DFT results

Ga-on-Si substitutional defect near the amorphous SiO2/amorphous InGaZnO4 heterointerface, site in the amorphous SiO2 film, 1.0 Å off interface 2, CN = 4 (O) / HSE06 hybrid DFT (remark: one site in one model; shallow levels aren't counted) / energetically favored charge state with the Fermi level at the top of the valence band of amorphous InGaZnO4: 1 e / stable charge state at the CBM of amorphous InGaZnO4: -1 e
N_O-F complex near the a-Al2O3/a-InGaZnO4 interface, z = 0.2 Å into amorphous InGaZnO4, with z = 0 at interface 1 / HSE06 hybrid DFT (remark: one site in one model; shallow levels aren't counted; includes a wider rearrangement of the stack; its depth differs with its charge) / energetically favored charge state with the Fermi level at the top of the valence band of amorphous InGaZnO4: 6 e / stable charge state at the CBM of amorphous InGaZnO4: -2 e